DFT results

Compound; Space group; Theory; Result
La₂BaS₄; I4̄2d; r2SCAN+rVV10; "average self-force constant of Ba 106 N/m; average self-force constant of La 107 N/m; average self-force constant of S 87 N/m"
SnSrSi₃O₉; P6̄c2; r²SCAN; "average self-force constant of Sr 71 N/m; average self-force constant of Sn 465 N/m; average self-force constant of Si 763 N/m; average self-force constant of O 341 N/m"
RbGeBr₃; Pna2₁; r2SCAN+rVV10; "average self-force constant of Rb 22 N/m; average self-force constant of Ge 94 N/m; average self-force constant of Br 43 N/m"
titanite-type CaGe₂O₅; C2/c; r²SCAN; "average self-force constant of Ca 133 N/m; average self-force constant of Ge 504 N/m; average self-force constant of O 266 N/m"
TiAg₂Cs₂S₄; P4₂/mcm; r2SCAN+rVV10; "average self-force constant of Cs 30 N/m; average self-force constant of Ag 60 N/m; average self-force constant of Ti 290 N/m; average self-force constant of S 119 N/m"
RhAsSe; P213; r²SCAN; "average self-force constant of Rh 256 N/m; average self-force constant of As 214 N/m; average self-force constant of Se 198 N/m"
Al₃Ni₅; Cmmm; r²SCAN; "average self-force constant of Ni 149 N/m; average self-force constant of Al 163 N/m"
Al₂BaTe₂Se₂; Cccm; r2SCAN+rVV10; "average self-force constant of Ba 53 N/m; average self-force constant of Al 156 N/m; average self-force constant of Te 108 N/m; average self-force constant of Se 110 N/m"